1. 4H-silicon carbide, Si on the C site complexed with Si on the C site, 4H structure, net charge +2, Cs-symmetric geometry: r²SCAN average Si–Si bond length over 3 bonds to the defect Si 2.180 angstrom, net integrated spin magnetization 0 μB